First-principles data

compound  case  functional  remark  result
Ga in place of one Mo atom 4.6 Å below the Mo/Si-terminated tetragonal MoSi2(110) surface  -  RPBE on rescaled rev-vdW-DF2 geometries  the same calculation in rev-vdW-DF2 missed its lab check on pure metals  ΔE_sub (Ga from GaH3(g) − 3/2 H2(g), Mo to Mo(s)) 2.93 eV
P in place of one N atom 2.4 Å below the N-terminated ε-TaN(10-11) surface  -  rev-vdW-DF2  this method missed its lab check on pure metals  substitution energy (P taken from gaseous PH3 minus 3/2 H2, N returned to gaseous NH3 minus 3/2 H2) 2.93 eV; energy of the impurity at this site relative to the same kind of site 4.8 Å deep (negative means more stable here) -0.21 eV
one N atom filling a single Sc vacancy 4.9 Å beneath the Al/Sc-terminated (111) facet of Al3Sc  N moves off-site on relaxation  rev-vdW-DF2  this method missed its lab check on pure metals  ΔE_sub (N from NH3(g) − 3/2 H2(g), Sc to Sc(s)) 2.23 eV
single Ag-for-Pt substitution 4.0 Å under the terminating Si plane of PtSi(011)  c > a > b cell setting  BEEF-vdW on rescaled rev-vdW-DF2 geometries  the same calculation in rev-vdW-DF2 missed its lab check on pure metals  substitution energy of Ag for Pt relative to bulk Ag and bulk Pt 2.22 eV